First-principles data

## SiAs (space group I4mm), on the lattice of GeAs
DFT (PBEsol) results
N(E) within ~0.2 eV of E_F: 0.231 states/eV per atom
mean Fermi speed: 13.93 10⁵ m/s
free-carrier plasma energy averaged over all directions: 7.654 eV
ħω_p,ab: 9.111 eV
c-axis unscreened plasma energy: 3.115 eV
orientation-averaged ρλ product: 11.65 10⁻¹⁶ Ω m²

## Cs2TiBr4Cl2 (space group I4/mmm)
r2SCAN meta-GGA results
lowest optical phonon frequency at Γ (imaginary shown as negative): 32.97 cm⁻¹
average high-frequency dielectric constant: 3.357
mean long-wavelength refractive index: 1.832